Computed values

Formula	Space group	Functional	Remark	Energy of mixing from CrRh and CrIr in the P4/mmm structure [meV/atom]
Cr<sub>4</sub>IrRh<sub>3</sub>	I4/mmm, no. 139	RPA@r2SCAN	doubtful: the cell and its end members may not have kept one structure	-3.687